DFT results

Crystal	Symmetry	Method	a [Å]	Cell parameter along the b axis [Å]	c-axis length [Å]
RhIrCa$_{2}$Ge$_{4}$	Amm2	DFT-r2SCAN	6.888	4.115	10.72
AlGa$_{4}$In$_{3}$Sb$_{8}$	Cm	DFT-r2SCAN	7.715	4.454	29.26